According to rev-vdW-DF2, Cu 5-mer on clean Ge(100) reconstructed p(2×2) with buckled dimers (unreacted on the surface) (remark: the same calculation in r2SCAN+rVV10 missed its lab check; may include a change of the surface itself; an atom lies within the surface) has an energy of the heaped or upright form less the flat-lying form of -0.32 eV.
At the ωB97M-V//ωB97X-D3(BJ) level, gaseous Pt(O2CH) (name: (formato)platinum) (remark: not checked against measurements; spin-contaminated; lacks the spin-orbit correction) shows a vertical ionization energy of 9.21 eV.
According to RPBE//rev-vdW-DF2, the (101) surface of ZrAl3 (I4/mmm) (outer planes as cut: Al/Zr/Al/Al at depths of 0.0/0.5/1.0/1.5 Å, axes: 4.0 × 4.0 × 17.3 Å) (remark: not checked against measurements) has a surface energy (at mid-range chemical potentials) of 1.54 J/m2.
At the DD-PBE0 level, N_O in amorphous In-Ga-Zn-O (In:Ga:Zn = 5:1:6) (at an O site originally bonded to Zn at 1.97 Å, In at 2.05 Å, In at 2.12 Å, Zn at 2.33 Å, Fermi level at the conduction band minimum, against ½N2 and ½O2) (remark: a learned potential made the glass; not checked against measurements, and a related check on crystals missed; a single hole may be bound too weakly; one site in one model) shows a formation energy (charge 0) of 4.59 eV.
At the DFT (r2SCAN) level, the Y_C defect in 4H-silicon carbide (2a site, CN = 4 (Si), d_avg = 1.89 Å) shows a distance from the Y atom to its nearest neighbour, C (charge +5) of 2.50 Å, a displacement of the Y atom from the lattice site (charge +5) of 1.01 Å, a distance from the Y atom to its nearest neighbour, C (charge +4) of 2.49 Å, a displacement of the Y atom from the lattice site (charge +4) of 1.00 Å, a distance from the Y atom to its nearest neighbour, Si (charge +3) of 2.37 Å and a displacement of the Y atom from the lattice site (charge +3) of 1.00 Å.
At the rev-vdW-DF2 level, surface-bound SiH2Cl2 on silicon-terminated Mo5Si3(110) (remark: this method missed its lab check on binding energies) shows a harmonic free energy of adsorption at 10 Pa (200 °C) of -0.15 eV, a harmonic free energy of adsorption at 10 Pa (300 °C) of 0.10 eV and a harmonic free energy of adsorption at 10 Pa (400 °C) of 0.35 eV.
According to transition-state theory on PBE0-D3(BJ), the gas-phase reaction Lu(OEt)3 → LuH(OEt)2 + MeCHO (remark: not checked against measurements; the saddle lies below the separated products) has a log10 of the high-pressure rate constant in s⁻¹ (200 °C) of -7.2, a log10 of the high-pressure rate constant in s⁻¹ (300 °C) of -2.7 and a log10 of the high-pressure rate constant in s⁻¹ (400 °C) of 0.5.
At the PBE0-D3(BJ)//ωB97X-D3(BJ) level, the gas-phase dissociation BMe3(AsH3) → BMe3 + AsH3 (remark: not checked against measurements) shows a bond dissociation energy at 0 K of 0.06 eV.